Calculations on a surface O atom (bonded to 3 Ru, and to Al of the adsorbate; 0.1 Å above the adsorbate-free surface's top heavy atom) beside intact adsorbed AlMe3 on Ru(0001), with a quarter layer of O in hcp hollows (2×2) (coverage 0.99 per nm²) with RPBE ΔSCF on r²SCAN+rVV10 geometries (remark: its lab check passed, but had no case like this; partly dissociated, with a bond stretched by over 18%; at best metastable, as a reacted form is lower) yield a core-level O 1s binding energy (from the Fermi level, calibrated to one measured line) of 530.73 eV.
With TASK, we obtain for V3PN (space group Cmcm) (remark: not checked against measurements) a product ρλ of resistivity and mean free path (constant mean free path, along a) of 9.89 ×10⁻¹⁶ Ω m², a product ρλ of resistivity and mean free path (constant mean free path, along b) of 17.4 ×10⁻¹⁶ Ω m², a product ρλ of resistivity and mean free path (constant mean free path, along c) of 9.92 ×10⁻¹⁶ Ω m² and a product ρλ of resistivity and mean free path (constant mean free path, averaged over directions) of 11.6 ×10⁻¹⁶ Ω m².
With rev-vdW-DF2, we obtain for an overlayer of OH on Al-terminated Al3Ta(110) (slab cell with a surface area of 1.4 nm²) (remark: the surface itself rearranges; lies above a mixture of thinner and denser layers in rev-vdW-DF2) a work function (15.1 per nm²) of 2.83 eV and a mean Bader charge per adsorbate (15.1 per nm²) of -0.88 e.
Calculations on the gas-phase dissociation HfCpMe⁺ → HfCp⁺ + CH3 with ωB97M-V//ωB97X-D3(BJ) (remark: not checked against measurements; a ground state's spin is unsure; spin-contaminated) yield a dissociation energy at 0 K of 3.02 eV.